First-principles data

Formula & Space group & Case & Theory & Remark & Result \\
\hline
Sr2GaNbO6 & I4/m, #87 & niobium vacancy, under the most favorable growth conditions for the defect & r²SCAN with HSE06 band edges & - & ΔE_f(q = +3) with the Fermi energy at the VBM 1.72 eV; ΔE_f(q = +2) with the Fermi energy at the VBM 2.98 eV; ΔE_f(q = 0) with the Fermi energy at the VBM 6.36 eV; ΔE_f(q = -1) with the Fermi energy at the VBM 8.06 eV; ΔE_f(q = -2) with the Fermi energy at the VBM 10.09 eV; ΔE_f(q = -3) with the Fermi energy at the VBM 12.33 eV \\
digold trioxide & Fdd2, #43 & copper interstitial defect, in equilibrium with the host's decomposition products & r²SCAN with HSE06 band edges & - & ΔE_f(q = +2) with the Fermi energy at the VBM 0.11 eV \\
apatite-type Ba5V3O12F & - & promethium dopant on a barium site, Wyckoff position 4f (1/3, 2/3, 0.0), most favorable growth conditions for the defect & r²SCAN with HSE06 band edges & further charges may be stable & ΔE_f(q = +1) with the Fermi energy at the VBM -3.51 eV; ΔE_f(q = 0) with the Fermi energy at the VBM 1.35 eV \\
ordered GeTe0.875Se0.125 & R3m, #160 & selenium-on-tellurium antisite, lattice site 3a (0 0 0.27), growth environment most favourable for its incorporation & r²SCAN+rVV10 with HSE06 band edges & - & ΔE_f(q = 0) with the Fermi energy at the VBM 0.14 eV \\
Ba2Ga6O11 & Pnnm, #58 & carbon dopant on an oxygen site, 8h site at (0.14, 0.95, 0.16), under the most favorable growth conditions for the defect & r²SCAN with HSE06 band edges & further charges may be stable & ΔE_f(q = +3) with the Fermi energy at the VBM -2.16 eV; ΔE_f(q = +2) with the Fermi energy at the VBM -0.52 eV \\
aragonite calcium carbonate & - & sulfur dopant on an oxygen site, Wyckoff position 4c at (0.1, 0.25, 0.58), growth conditions giving the defect its lowest formation energy & r²SCAN with HSE06 band edges & further charges may be stable & ΔE_f(q = +1) with the Fermi energy at the VBM 0.23 eV \\
SrCaO2 & I41/amd & interstitial Ca, in the growth that favours it most & r²SCAN with HSE06 band edges & further charges may be stable & ΔE_f(q = +2) with the Fermi energy at the VBM -2.48 eV \\
Ca4MgSi2N6 & Fddd, #70 & magnesium-on-calcium antisite, 16g position, fractional coordinates 0.12, 0.12, 0.29, growth environment where the defect forms most readily & r²SCAN with HSE06 band edges & - & ΔE_f(q = 0) with the Fermi energy at the VBM 0.66 eV \\